{"compound": "threefold-coordinated oxygen vacancy adjacent to Al in 5 nm HfO2 on 3.6 nm SiO2", "method": "VASP (PBEsol, Makov-Payne)", "binding energy E_b [eV]": 1.27, "memory window ΔV_th [V]": 3.74, "base-10 logarithm of the retention time t_ret in s": 6.03, "log10 of the erase time in seconds": -3.38}
{"compound": "tetragonal BPd6Tl2", "space_group": "I4/mmm", "system": "treated as non-magnetic", "method": "r2SCAN meta-GGA", "mass per unit volume [g/cc]": 12.33, "E_coh per atom [eV atom⁻¹]": 4.13, "N(E_F) [per eV per atom]": 0.389}